compound & space group & method & Re εr at 633 nm wavelength & imaginary permittivity ε″ at 633 nm \\
\hline
CaAg₄In₈ & I4/mmm & r2SCAN & -24 & 24 \\